At the r2SCAN with a full core hole level, an O atom (neighbours Ga at 1.85 Å (which has 5 O), Ga at 1.90 Å (5 O), Ga at 1.91 Å (5 O)) in a-InGaZnO4 at a low density of 4.75 g/cm³ (defect-free, quenched sample 5, 1 eV broadening, energy scale calibrated to ZnO's measured peak) (remark: such values missed their lab check; a learned potential made the glass) shows a leading-edge position of the O K-edge XAS at σ_abs = 0.25 Mb of 532.94 eV, a centroid energy of the O K-edge absorption spectrum between 528 and 548 eV of 539.10 eV, an energy of the 1st of 3 peaks in the oxygen K-edge X-ray absorption spectrum of 534.9 eV, a position of the 2nd of 3 oxygen K-edge absorption peaks of 537.0 eV and a photon energy at the 3rd of 3 O K-edge absorption maxima of 546.5 eV.